{"compound": "non-crystalline In–Ga–Zn oxide with [In]:[Ga]:[Zn] = 4:1:1", "system": "In atom (bonded to 6 O; 3.97 Å from the defect) at an O vacancy holding one H (charge -1; as H on metal; the missing O was bonded to 1 In and 2 Ga; nearest metals Zn at 1.7 Å, In at 1.8 Å, In at 2.3 Å, In at 2.4 Å and Ga at 3.5 Å)", "method": "r²SCAN", "remark": "not checked against measurements; a learned potential made the glass; metals trap two of the electrons, and in HSE06 such forms are almost never as stable as charge +1; without the cell's charged background, about 0.2 eV higher per unit of positive charge; with the core hole its sign may differ", "initial-state In 1s core-level binding energy shift relative to the In average in the defect-free film [eV]": 0.14, "ΔEB(In 1s, initial state) with respect to the same site in the defect-free cell [eV]": 0.21}
{"compound": "non-crystalline In–Ga–Zn oxide with [In]:[Ga]:[Zn] = 4:2:3", "system": "In atom (bonded to 7 O; to 6 O without the defect; 2.84 Å from the defect) at interstitial H (charge +1; as a hydroxyl; nearest metals In at 2.7 Å, Ga at 2.7 Å, In at 2.8 Å, In at 2.8 Å and Ga at 3.2 Å)", "method": "r²SCAN", "remark": "not checked against measurements; a learned potential made the glass; without the cell's charged background, about 0.2 eV higher per unit of positive charge; with the core hole its sign may differ", "initial-state In 1s core-level binding energy shift relative to the In average in the defect-free film [eV]": 0.37, "ΔEB(In 1s, initial state) with respect to the same site in the defect-free cell [eV]": 0.32}
{"compound": "amorphous In-Zn oxide (In:Zn = 2:1)", "system": "In atom (bonded to 4 O and 1 H; to 5 O without the defect; 2.22 Å from the defect) at an O vacancy holding two H (charge 0; as two H on metals; the missing O was bonded to 4 In; nearest metals In at 2.1 Å, In at 2.2 Å, In at 2.7 Å, In at 3.0 Å and In at 3.5 Å)", "method": "r²SCAN", "remark": "not checked against measurements; a learned potential made the glass; the structure isn't a minimum in HSE06; with the core hole its sign may differ", "initial-state In 1s core-level binding energy shift relative to the In average in the defect-free film [eV]": 0.19, "ΔEB(In 1s, initial state) with respect to the same site in the defect-free cell [eV]": 0.43}
{"compound": "low-density amorphous InGaZnO4 (5.24 g/cm³)", "system": "In atom (bonded to 6 O; 3.45 Å from the defect) at an O vacancy holding one H (charge -1; as H on metal; the missing O was bonded to 2 In and 2 Zn; nearest metals In at 1.7 Å, Zn at 1.8 Å, In at 2.1 Å, Zn at 2.3 Å and Ga at 3.4 Å)", "method": "r²SCAN", "remark": "not checked against measurements; a learned potential made the glass; it may ionize in a larger cell; metals trap two of the electrons, and in HSE06 such forms are almost never as stable as charge +1; without the cell's charged background, about 0.2 eV higher per unit of positive charge; with the core hole its sign may differ", "initial-state In 1s core-level binding energy shift relative to the In average in the defect-free film [eV]": 0.05, "ΔEB(In 1s, initial state) with respect to the same site in the defect-free cell [eV]": 0.04}
{"compound": "amorphous indium-gallium oxide (1:5 In:Ga)", "system": "In atom (bonded to 6 O; 2.57 Å from the defect) at interstitial H (charge -1; as a hydroxyl; nearest metals Ga at 2.5 Å, In at 2.6 Å, Ga at 2.7 Å, Ga at 3.0 Å and Ga at 3.1 Å)", "method": "r²SCAN", "remark": "not checked against measurements; a learned potential made the glass; metals trap two of the electrons, and in HSE06 such forms are almost never as stable as charge +1; without the cell's charged background, about 0.2 eV higher per unit of positive charge; with the core hole its sign may differ", "initial-state In 1s core-level binding energy shift relative to the In average in the defect-free film [eV]": -0.33, "ΔEB(In 1s, initial state) with respect to the same site in the defect-free cell [eV]": -0.73}
{"compound": "amorphous indium-gallium oxide (3:1 In:Ga)", "system": "In atom (bonded to 5 O; 2.49 Å from the defect) at interstitial H (charge -1; as a hydroxyl; nearest metals In at 2.5 Å, In at 2.5 Å, In at 2.8 Å, In at 3.0 Å and In at 3.1 Å)", "method": "r²SCAN", "remark": "not checked against measurements; a learned potential made the glass; it may ionize in a larger cell; metals trap two of the electrons, and in HSE06 such forms are almost never as stable as charge +1; includes a lasting rearrangement of the glass; without the cell's charged background, about 0.2 eV higher per unit of positive charge; with the core hole its sign may differ", "initial-state In 1s core-level binding energy shift relative to the In average in the defect-free film [eV]": -0.09, "ΔEB(In 1s, initial state) with respect to the same site in the defect-free cell [eV]": -0.01}
{"compound": "amorphous In-Ga-Zn oxide (In:Ga:Zn = 3:1:2)", "system": "In atom (bonded to 6 O; 3.99 Å from the defect) at an O vacancy holding one H (charge -1; as H on metal; the missing O was bonded to 3 In and 1 Zn; nearest metals Zn at 1.7 Å, In at 2.1 Å, In at 2.4 Å, In at 2.5 Å and In at 3.5 Å)", "method": "r²SCAN", "remark": "not checked against measurements; a learned potential made the glass; it may ionize in a larger cell; metals trap two of the electrons, and in HSE06 such forms are almost never as stable as charge +1; without the cell's charged background, about 0.2 eV higher per unit of positive charge; with the core hole its sign may differ", "initial-state In 1s core-level binding energy shift relative to the In average in the defect-free film [eV]": -0.56, "ΔEB(In 1s, initial state) with respect to the same site in the defect-free cell [eV]": -0.16}
{"compound": "amorphous In-Zn oxide (In:Zn = 1:3)", "system": "In atom (bonded to 6 O; 2.64 Å from the defect) at interstitial H (charge -1; as H on metal; nearest metals Zn at 1.7 Å, Zn at 1.7 Å, In at 2.6 Å, Zn at 2.8 Å and Zn at 3.0 Å)", "method": "r²SCAN", "remark": "not checked against measurements; a learned potential made the glass; usually not the lowest form at this charge; includes a lasting rearrangement of the glass; without the cell's charged background, about 0.2 eV higher per unit of positive charge; with the core hole its sign may differ", "initial-state In 1s core-level binding energy shift relative to the In average in the defect-free film [eV]": 0.14, "ΔEB(In 1s, initial state) with respect to the same site in the defect-free cell [eV]": 0.03}